First-principles data

DFT (r2SCAN) gives a Zn atom (bonded to 4 O; 3.42 Å from the defect) at interstitial H (charge -1; as a hydroxyl; nearest metals Ga at 2.4 Å, Ga at 2.5 Å, Ga at 2.6 Å, Ga at 2.8 Å and Zn at 3.0 Å) in amorphous gallium-zinc oxide (2:1 Ga:Zn) (remark: such values missed their lab check; a learned potential made the glass; metals trap two of the electrons; includes a lasting rearrangement of the glass) a ⁶⁷Zn quadrupole coupling C_Q (eQV_zz/h) of 24.3 MHz and an asymmetry parameter of the nuclear quadrupole interaction of 0.31.
HSE06 on r2SCAN geometries gives an O atom (bonded to 2 In and 1 Ga at 1.89 to 2.12 Å) in amorphous mixed oxide of indium, gallium and zinc in the atomic proportions 1:4:1 (undefected host, quenched structure no. 3) (remark: such values missed their lab check; a learned potential made the glass) a ¹⁷O QCC (C_Q) of 4.92 MHz.
DFT (r2SCAN) predicts that MgZnO2 (Pmc21) with W on 12.5% of the Zn sites (2.6×10²¹ cm⁻³) (ordered alloy, periodic array of neutral dopants, at the undoped r2SCAN lattice, site symmetry m, no spin-orbit coupling) (remark: not checked against measurements; the host is distorted throughout the cell; another form is close in energy, and other methods may prefer it; the valence band edge is ill-defined) has a theoretical band centre of the majority-spin W d impurity band in the band gap above the VBM of 2.68 eV, a theoretical E<sub>d</sub>,min − E<sub>V</sub> for the majority-spin W d level in the gap of 2.55 eV, a theoretical top of the majority-spin W d impurity band in the band gap, measured from the valence band maximum of 2.80 eV, a majority-spin in-gap W d level occupation of 100 % and a share on W of the majority-spin W d level in the gap of 73 %.
G0W0@ωB97X-D3(BJ)//ωB97X-D3(BJ) predicts that gaseous tBuCHO (name: 2,2-dimethylpropanal) has a vertical ionization energy from occupied level 1 (counted from the HOMO, degenerate levels as one) of 10.0 eV, a vertical ionization energy from occupied level 2 (counted from the HOMO, degenerate levels as one) of 12.2 eV, a vertical ionization energy from occupied level 3 (counted from the HOMO, degenerate levels as one) of 13.4 eV, a vertical ionization energy from occupied level 4 (counted from the HOMO, degenerate levels as one) of 13.5 eV, a vertical ionization energy from occupied level 5 (counted from the HOMO, degenerate levels as one) of 14.0 eV and a vertical ionization energy from occupied level 6 (counted from the HOMO, degenerate levels as one) of 14.5 eV.
RPBE on r2SCAN geometries predicts that a manganese atom occupying an aluminum lattice site in Ru<sub>2</sub>Al<sub>3</sub> [I4/mmm] (lowest-energy inequivalent site, rich limits bounded by the elemental phases or spontaneous vacancy formation, competing compounds not considered) (remark: not checked against measurements) has a dissolution energy of Mn from bulk Mn (Ru-rich) of -0.05 eV and a dissolution energy of Mn from bulk Mn (Al-rich) of 1.07 eV.
optB88-vdW//rev-vdW-DF2 predicts that Si(CH<sub>3</sub>)<sub>2</sub>(OC(CH<sub>3</sub>)(CHC(CH<sub>3</sub>)(O)))* → acac* + Si(CH<sub>3</sub>)<sub>2</sub>* on Pt(111) (acac: acetylacetonate) (remark: not checked against measurements) has a reaction energy relative to isolated adsorbed species, without coadsorbate interactions of 0.66 eV.
r2SCAN with HSE06 band edges gives the silicon interstitial in InAlP<sub>2</sub> [P-4m2] (dopant-favourable growth limit, μ_Si − μ_Si(elemental) = 0 eV) (remark: a lower state may be missing; not checked against measurements) an E<sub>form</sub> at the VBM (q = +2) of 1.54 eV, an E<sub>form</sub> at the VBM (q = +1) of 2.93 eV, an E<sub>form</sub> at the VBM (q = 0) of 3.90 eV, an E<sub>form</sub> at the VBM (q = -1) of 5.96 eV, an E<sub>form</sub> at the VBM (q = -2) of 8.08 eV and a midgap formation energy of 3.80 eV.
ωB97M-V//r2SCAN+rVV10 predicts that BCl<sub>3</sub> on fluorinated α-Al<sub>2</sub>O<sub>3</sub>(0001) (5.1 terminal and 5.1 bridging F per nm²) (coverage 0.73 per nm², reacted: split into BCl2 (on F) and Cl (on Al), 1 B-Cl bond opened) (remark: not checked against measurements; other products may be lower) has a reactive adsorption energy relative to the gas-phase molecule (negative = exothermic) of -0.99 eV.
rev-vdW-DF2 + harmonic transition-state theory predicts that inward diffusion of O at the stepped Rh(211) surface (the most weakly bound atom of an adsorbed layer of 5.6 O atoms/nm² (4 per cell), with the others left on the surface, from its most stable site on the surface to that up to 2.15 Å deep) (remark: not checked against measurements) has a lg(k/s⁻¹) at 200 °C of -13.3, a lg(k/s⁻¹) at 300 °C of -8.8 and a lg(k/s⁻¹) at 400 °C of -5.6.
harmonic transition-state theory on optB88-vdW//rev-vdW-DF2 predicts that the reaction Ru(dmpd)2* → Ru(CH3C(CH2)CHC(CH2)CH2)(dmpd)* + H* on Ru(10-15) precovered with 1.2 dmpd per nm² (1.69 nm² cell, dmpd: 2,4-dimethylpentadienyl) (remark: the same calculation in rev-vdW-DF2 missed its lab check on clean surfaces' barriers; may be too fast, as any rise to the separated fragments isn't counted) has a log₁₀ of the reaction probability per gas-surface collision at 300 °C, without blocking by the layer of 0.0.
r2SCAN+rVV10 predicts that a loss peak (mostly the Ge-H stretch of GeH bonded to three Si) in the infrared difference spectrum (after less before, reacting groups only, field normal to the surface, 20 cm-1 line width) of the step Cl* + H* → HCl(g) (at two top atoms that face each other across a trough (Ge-Cl and Ge-H)) on H-terminated Si(110) (apart from the reaction site) (supercell cross-section 1.3 nm²) (remark: the product may have lower forms) has a harmonic frequency of 2098 cm^-1.
rev-vdW-DF2 predicts that solid Pt(C9H12F6NO2)2 (C9H12F6NO2 has SMILES COCCN=C(C)CC([O-])(C(F)(F)F)C(F)(F)F) (molecular crystal, P-1, Z = 1 per primitive cell, hypothetical packing taken from the Pd analogue) has a ρ of 2.141 g cm⁻³ and a lowest zone-center optical phonon frequency of 25 cm^-1.
hybrid DFT (HSE06) gives a zinc–calcium defect pair (Zn<sub>Al</sub>–Ca<sub>Al</sub>) in 2H-aluminum nitride (lowest formation energy configuration for each q) (remark: not checked against measurements) a relaxation volume ΔV<sub>rel</sub> of the 0 charge state of 15.7 Å3, a biaxial strain coefficient of the formation energy, (001) plane, tensile strain positive, charge state q = 0 of -372 meV/%, a rate of change of the formation energy with uniaxial-stress tensile strain along [100], q = 0, lowest value over orientations of -133 meV/% and a rate of change of the formation energy with uniaxial-stress tensile strain along [100], q = 0, highest value over orientations of -131 meV/%.
r2SCAN with HSE06 band edges predicts that a tungsten atom occupying a gallium lattice site in luzonite Ga<sub>3</sub>AlAs<sub>4</sub> [P-43m] (ordered alloy, chemical potentials referenced to the elemental phases) (remark: not checked against measurements) has a midgap formation energy of 3.47 eV and a thermodynamically stable charge state at E<sub>F</sub> = E<sub>VBM</sub> + E<sub>g</sub>/2 of 1 e.
harmonic transition-state theory on RPBE//rev-vdW-DF2 gives the reaction Al(CH3CH(CH2)CH3)3* + RuF5* → Al(CH3CH(CH2)CH3)3F* + RuF4* on Al/Ru-terminated RuAl(110) (remark: close to its periodic image, so may depend on the cell's size; further bonds break past the saddle) a log₁₀(k<sub>1</sub>/s⁻¹), forward step, per site with θ = 1 for each adsorbed reactant, T = 200 °C of 4.1, a log₁₀(k<sub>1</sub>/s⁻¹), forward step, per site with θ = 1 for each adsorbed reactant, T = 300 °C of 5.5, a log₁₀(k<sub>1</sub>/s⁻¹), forward step, per site with θ = 1 for each adsorbed reactant, T = 400 °C of 6.4 and a log10 of the backward rate constant in site⁻¹ s⁻¹ at 300 °C and unit coverages of -2.2.
rev-vdW-DF2 predicts that the band of the skeletal bend at Ge bonded to three Ge and N (one mode per cell) at the reacting site after the step Hf(NEtMe)4 → Hf(NEtMe)3* + NEtMe* on bare buckled-dimer Ge(100)-p(2×2) surface (supercell cross-section 1.3 nm²) (remark: the product may have lower forms) has a harmonic frequency of 304 cm^-1.